HSE predicts that a (100) film of ZrAu2Al2 (about 8 Å thick, with Sn for the outermost Al) has a calculated bandgap energy of 0.00 eV.
GGA-PBEsol gives the (100) SrS$_3$ surface (P-42$_1$m) (10.0 Å film) a calculated bandgap energy of 1.21 eV.
HISS gives La$_2$Ti$_2$O$_7$ (C2/m) a calculated bandgap energy of 6.52 eV. Measurements on La2Ti2O7 (monoclinic perovskite, P21) find a band gap of 3.8 eV.
GGA-PBEsol gives the (11-20) Pb$_3$CdTe$_4$ surface (R-3m) (11.2 Å film) a calculated bandgap energy of 0.62 eV.
HSE12 gives the (100) Cd$_5$S$_4$Te surface (I-4m2) (4.2 Å film) a calculated bandgap energy of 2.62 eV. As measured, CdS0.8Te0.2 (alloy, wurtzite, P63mc) has an optical gap of 2.0 eV (film, direct allowed transition, optical transmission).
HISS gives the (010) Sr$_2$AlGeAs surface (P2$_1$/m) (12.8 Å film) a calculated bandgap energy of 0.80 eV.
HSE gives Hf2NiGe2 (C2/m) a calculated bandgap energy of 0.00 eV.
HSE03 predicts that a (0001) thin film of MnIr$_2$Al$_4$ (about 13 Å thick (on the ordered crystal's own axes), with Ga for the outermost Al) has a calculated bandgap energy of 0.00 eV.
r²SCAN gives the (010) SrTeO$_4$ surface (P2/c) (12.1 Å film) a calculated bandgap energy of 2.63 eV.
GGA-PBEsol gives YVGe (P4/nmm) a calculated bandgap energy of 0.00 eV.
r²SCAN predicts that CaZrNbVO$_8$ (I-4m2) has a calculated bandgap energy of 3.47 eV.
v2-sregTM predicts that a two-dimensional structure of TaBSe (R-3m) (2 layers) has a calculated bandgap energy of 0.00 eV.
r²SCAN predicts that the (11-20) Hf$_2$TiVN$_4$ surface (R-3m) (6.2 Å film) has a calculated bandgap energy of 0.00 eV.
HSE gives Al$_3$GaNPAs$_2$ (Cm) a calculated bandgap energy of 1.33 eV.
HSE gives the (100) Hf$_2$IrSi$_2$ surface (Immm) (3.8 Å film) a calculated bandgap energy of 0.00 eV.
HSE predicts that PbSe2 (Pa-3) has a calculated bandgap energy of 0.90 eV.